DFT results

AlAs [F-43m], 30° Shockley partial, Burgers vector 1/6⟨112⟩, line along ⟨110⟩, glide plane (111), core structure: glide set, with its core atoms paired along the line, dipole array with cores 19 Å apart by r2SCAN (remark: not checked against measurements) => smallest Al-As bond distance at the Al core 2.41 Å, maximum Al–As bond length at the Al core 2.56 Å, Al–Al bond distance in the Al core 2.59 Å